Relaxed structures from a DFT study of the gas-phase oxidative addition Ru(tmm)(CO)2 + SiH4 → RuH(SiH3)(tmm)(CO)2; tmm: trimethylenemethane

They can include metastable forms and fragments. Learned potentials proposed many of the starting structures.

A free molecule (6 C, 10 H, 2 O, 1 Ru and 1 Si atoms, singlet), relaxed in ωB97X-D3(BJ):
20
pbc="F F F"
Ru 0.144 -0.46 0.292
C 1.557 0.412 -1.156
H 2.381 -0.242 -1.455
H 1.83 1.45 -0.947
C 0.244 0.144 -1.67
C -0.1 -1.247 -1.748
H -1.125 -1.519 -2.016
H 0.671 -1.96 -2.054
C -0.784 0.971 -1.088
H -1.828 0.753 -1.33
H -0.559 2.031 -0.932
C 1.321 -1.839 0.959
O 2.034 -2.645 1.332
C -1.44 -1.267 0.997
O -2.403 -1.762 1.361
H 0.894 0.419 1.472
Si -0.535 1.376 1.771
H -0.388 1.188 3.241
H -1.998 1.512 1.542
H 0.085 2.684 1.429
